compound, symmetry, case, method, remark, result
NaZnSb, Pnma, -, r²SCAN, -, formation energy -0.4 eV atom⁻¹
Cs4Mg3Cl10, I4/mmm, temperature: 300, "Boltzmann equation in PET-MAD, on a structure that the potential relaxed and DFT didn't", -, "average lattice thermal conductivity at 300 K from the Boltzmann transport equation with a machine-learned potential 1.10 W/m·K; lattice thermal conductivity (LTC) along the highest-LTC direction, MLFF-based BTE, 300 K 1.32 W/m·K; smallest eigenvalue of κ_lat (ML potential, phonon BTE, T = 300 K) 0.65 W/m·K; max-to-min anisotropy ratio of the phonon thermal conductivity at 300 K from BTE calculations with a machine-learned force field 2.04; average isotopically pure lattice thermal conductivity at 300 K (BTE, machine-learning potential) 1.11 W/m·K; MLIP-BTE average phonon linewidth normalized by frequency at 300 K 5.55 %"
CsPt₉CuSiAs₂, Amm2, -, r²SCAN, -, "phonon-limited electrical resistivity at 300 K in the lowest-resistivity direction 22.51 μΩ cm; electrical resistivity anisotropy ratio (max/min) 30.56; r2SCAN electron-phonon resistivity at 77 K in the Ziman approximation 7.03 μΩ cm; temperature coefficient of resistivity (TCR) due to electron-phonon scattering at 300 K, calculated with r2SCAN 0.348 % per K; electron transport lifetime τtr at 300 K (Drude model, r2SCAN) 13.2 fs; r2SCAN plasma frequency 3.26 eV"
V₂S₅, P1, -, HSE06, -, calculated direct gap Eg^dir 0.06 eV
Er₂Mo₂O₇, I4₁/a, -, r2SCAN+U, 4f moments left out, net spin moment 0.4 μB per atom
TiSn₃O₅, R3, -, r2SCAN+rVV10, -, net spin moment 0.0 μB per atom
zinc blende BeS, F-43m, (110) surface plane, r2SCAN+rVV10, -, γ_surf 0.9 J/m2
Zr₂NbCd₃, P4/mmm, -, r²SCAN, -, shear modulus μ 30 GPa; Young's modulus of elasticity 81 GPa
Tl₂V₃O₇, P31c, -, r2SCAN+U, -, formation energy -2.1 eV atom⁻¹
Li₂HfWN₄, Pmn2₁, -, r²SCAN, -, ρ_calc 7.54 g/cm3; cohesive energy 5.71 eV atom⁻¹
IrCdBi, F-43m, -, r2SCAN+rVV10, -, ρ_calc 12.68 g/cm3; formation energy ΔEcp relative to the most competing phases 154 meV atom⁻¹; cohesive energy 3.74 eV atom⁻¹; density of states at the Fermi level 0.53 per eV per atom
CaSn2Te3, P-3m1, -, r2SCAN+rVV10, -, ρ_calc 5.67 g/cm3; cohesive energy 3.57 eV atom⁻¹
ZnCoCr₄O₈, F-43m, temperature: 300, Boltzmann equation in r2SCAN+U, -, "mean relative phonon linewidth at 300 K (BTE, r2SCAN+U) 0.50 %; wave-like tunneling fraction of the lattice thermal conductivity at 300 K from the Boltzmann transport equation with r2SCAN+U 1.00 %"
GaAl₆Sb₇, R3, -, r²SCAN, -, ρ_calc 4.38 g/cm3; formation energy ΔEcp relative to the most competing phases 1 meV atom⁻¹; cohesive energy 3.28 eV atom⁻¹
Ni₂FeO₄, Fd-3m, (100) surface plane, r²SCAN, -, vacuum work function 5.6 eV
K₃Cu₃SeS₂, Cmcm, -, HSE06, -, calculated direct gap Eg^dir 1.63 eV; calculated electronic band gap Eg with SOC included 1.62 eV
Ag₃TaSe₄, P-43m, "temperature: 900, carriers: electrons, doping: 19", r2SCAN's bands with HSE06's correction to the gap (with spin-orbit coupling), -, calculated electronic band gap Eg with SOC included 2.46 eV
CaTi₂SnO₆, Pmc2₁, -, r²SCAN, -, shear modulus μ 44 GPa; Young's modulus of elasticity 119 GPa
V₂I₅Br, Pmmn, -, HSE06, -, calculated direct gap Eg^dir 1.17 eV
Pu2C3-type Th₂C₃, -, -, PBEsol, -, ρ_calc 10.94 g/cm3; formation energy ΔEcp relative to the most competing phases -42 meV atom⁻¹; density of states at the Fermi level 0.43 per eV per atom
Cs₃AuBr, Ama2, (051) surface plane, r2SCAN+rVV10, -, γ_surf 0.2 J/m2
SrLu₃AlSiO₉, P2₁/c, temperature: 300, Boltzmann equation in r2SCAN, -, "mean phonon Γ/ω (r2SCAN, 300 K) 2.8 %; Wigner coherence term as a fraction of the total lattice thermal conductivity at 300 K (r2SCAN, Boltzmann transport) 28.00 %"
Li₃AgPb₂Te₄, P3m1, -, the Wannier-Mott model (on r2SCAN's masses and permittivity), -, Wannier–Mott exciton Rydberg energy Ry* 0.029 eV; exciton radius in the hydrogenic Wannier-Mott model 24.0 angstrom
Ac₂BeO₄, P2₁/c, -, r²SCAN, -, total (electronic + ionic) dielectric constant 36